## Si6GeC5 (space group P31m), -1% biaxial strain in the (0001) plane
HSE06@PBE results
calculated E_g (direct): 2.191 eV

## cubic Cu3NbSe4 (copper niobium selenide) (space group P-43m), using the Cu3NbS4 cell parameters
DFT-PBEsol results
avg. NN distance r_NN: 2.393 Å
mean distance between the selenium site and the 4 closest atoms: 2.402 Å